[r2SCAN+rVV10] isolated slab with 8 metal-atom layers built from bulk ferroelectric Pca21 HfO2 in the (101) orientation, polar direction c, O → 2 Cl exchanges at a density of 1 per 36 Å² per surface, face signs follow the as-cut polarization (remark: not checked against measurements; the film left that phase as it relaxed, and what it became depends on the search): mean cation–anion bond length in cation layer 1 (numbered from the positively polarized face) = 2.155 Å, mean cation–anion bond length in cation layer 2 (numbered from the positively polarized face) = 2.122 Å, mean cation–anion bond length in cation layer 3 (numbered from the positively polarized face) = 2.127 Å, mean cation–anion bond length in cation layer 4 (numbered from the positively polarized face) = 2.128 Å, mean cation–anion bond length in cation layer 5 (numbered from the positively polarized face) = 2.128 Å, mean cation–anion bond length in cation layer 6 (numbered from the positively polarized face) = 2.127 Å